hP12-WB$_2$ [P6$_3$/mmc] | PBEsol | heat of formation: -0.4 eV/atom
monoclinic MnB$_4$ [P2$_1$/c] | revPBE+D3 | heat of formation: -0.4 eV/atom